{"compound": "orthorhombic Pb₂SSe", "space_group": "Amm2, no. 38", "method": "rev-vdW-DF2", "remark": "without LO-TO splitting", "highest-frequency Γ mode without LO–TO splitting [cm^-1]": 204}
{"compound": "rhombohedral TaNbCSi", "space_group": "R3m, no. 160", "method": "PET-OMAD-S (machine-learned potential)", "remark": "without LO-TO splitting", "highest-frequency Γ mode without LO–TO splitting [cm^-1]": 663}
{"compound": "tetragonal PbSn₄S₅", "space_group": "I4/mmm, no. 139", "method": "PET-OMAD-S (machine-learned potential)", "remark": "without LO-TO splitting", "highest-frequency Γ mode without LO–TO splitting [cm^-1]": 206}
{"compound": "orthorhombic In₅ScN₆", "space_group": "Pmm2, no. 25", "system": "in the In₅AlN₆ lattice", "method": "GFN1-xTB (tight binding)", "remark": "without LO-TO splitting", "highest-frequency Γ mode without LO–TO splitting [cm^-1]": 480}